Calculated properties

Gd2Hf2O7 (C2/m) by r²SCAN => net magnetic moment 0.0 μB per atom
TiRuTe (F-43m, No. 216) by r²SCAN (remark: without LO-TO splitting) => highest zone-center phonon frequency 232 cm⁻¹
RbBe2(BO3)F2 (R32, No. 155) by r²SCAN => strongest infrared line 1305 cm-1, strongest infrared line's intensity 2035 km/mol, total infrared intensity 5538 km/mol, highest polar longitudinal frequency 1397 cm-1
ordered Ga0.75Al0.25Sb (P-43m, No. 215) by HSE06 + SOC => undoped Seebeck coefficient with scattering by density of states (600 K) -351 μV/K, undoped Seebeck coefficient with scattering by density of states (900 K) -234 μV/K
Gd2WO6 (P212121) by HSE => electronic permittivity 4.17, refractive index 2.04, birefringence 0.029, reflectance below the gap 0.117, electronic polarisability 14.8 Å³ per formula unit
Ba3V4O13 (C2/c, No. 15) by HSE => electronic permittivity 3.18, refractive index 1.78, birefringence 0.047, reflectance below the gap 0.079, electronic polarisability 33.9 Å³ per formula unit
CuCoAlSe4 (P4122, No. 91), at 600 K by r²SCAN => median free path (heat carriers) 39 nm, median speed (heat carriers) 2.3 km/s, median lifetime (heat carriers) 16 ps
Ca2BeSi2O7 (P-421m) by r²SCAN => isochoric specific heat at 298 K 0.759 J/(g K)
Zr2S (Pnnm, No. 58), at 300 K by r²SCAN => median speed (heat carriers along the best direction) 2.5 km/s, median lifetime (heat carriers along the best direction) 15 ps
La2(CN2)NCl (Cmmm, No. 65) by r²SCAN => nearest neighbours (C–N) 1.23 Å, nearest neighbours (La–N) 2.35 Å, nearest neighbours (La–Cl) 3.22 Å
MgZnSeS (R3m) by r²SCAN => rms displacement along one axis at 0 K (Mg) 0.060 Å, rms displacement along one axis at 0 K (Zn) 0.049 Å, rms displacement along one axis at 0 K (Se) 0.043 Å, rms displacement along one axis at 0 K (S) 0.053 Å
CaFeO2Cl (C2/m, No. 12) by r2SCAN+U => rms displacement along one axis at 0 K (Ca) 0.050 Å, rms displacement along one axis at 0 K (Fe) 0.040 Å, rms displacement along one axis at 0 K (O) 0.056 Å, rms displacement along one axis at 0 K (Cl) 0.060 Å
brannerite-type MgV2O6, at 300 K by r2SCAN+rVV10 => median free path (heat carriers) 11 nm, median speed (heat carriers) 3.3 km/s, median lifetime (heat carriers) 3.2 ps
MgIn2Se4 (R-3m, No. 166), at 300 K by r2SCAN+rVV10 => lattice thermal conductivity 6.5 W/(m K), isotopically pure lattice thermal conductivity 6.6 W/(m K), lattice thermal conductivity in 100 nm grains 4.0 W/(m K), lattice thermal diffusivity 4.4 mm²/s, isochoric heat capacity 1.45 MJ/(m³ K), heat capacity weighted anharmonic linewidth percent of frequency 1.7
Na2ThF6 (P321), electrons by HSE06 + SOC => Seebeck coefficient at 900 K (doping 1e+18 per cm³) -756 μV/K, Seebeck coefficient at 900 K (doping 1e+19 per cm³) -557 μV/K, Seebeck coefficient at 900 K (doping 1e+20 per cm³) -360 μV/K, Seebeck coefficient at 900 K (doping 1e+21 per cm³) -172 μV/K
Rb2Te2 (P-62m, No. 189) by r²SCAN => refractive indices for light polarised (across c) 1.766, refractive indices for light polarised (along c) 2.400